DFT results

- InPO₄ [No. 82]: WC formation energy from the elements -1.93 eV atom⁻¹
- Cr3Si-type Ta₃Pt: MS0 near-Fermi-level density of states (DOS, window half-width ≈ 0.2 eV) 1.197 states/eV per atom
- Be4CdTe5 [I-4m2]: GGA-PBEsol formation energy from the elements -0.32 eV atom⁻¹
- Fe₂Zn₃ [No. 164]: GGA-PBEsol (remark: without LO-TO splitting) highest-frequency Γ mode without LO–TO splitting 302 cm⁻¹
- Sr₂Cu₂In [No. 71]: GGA-PBEsol bulk elastic modulus 43 GPa
- PbCd2ZnSe4 [Pm], -2.4% biaxial strain in the (001) plane: r²SCAN volume per atom 27.6 Å³ per atom
- NaCuHgSnS₄ [No. 82]: MACE-MPA-0 (machine-learned potential) bulk elastic modulus 44 GPa
- HfSn2PtS8 [C2/m], -3% biaxial strain in the (100) plane: HSE first-shell Sn bond distance (max.) 2.571 angstrom, strain along the (100) plane normal 2.351 %
- Ir₅Al₄Ge [No. 123], -2% [110] uniaxial strain: HSE volume per atom 13.5 Å³ per atom
- Sc₄HfTiIr₆ [No. 12]: r2SCAN+SOC (remark: doubtful: it includes the strain energy of another functional's geometry) formation energy from the elements -1.05 eV atom⁻¹
- Na2SnCl4F2 [C2/m]: SevenNet-0 (machine-learned potential) formation energy from the elements -1.80 eV atom⁻¹
- BeZn₄S₄Te [No. 160], -2.4% [112̄0] uniaxial strain: HISS calculated min. direct gap 1.371 eV, strain energy 3.637 meV atom⁻¹, longitudinal stress in uniaxial tension (+) or compression (−) -2.433 GPa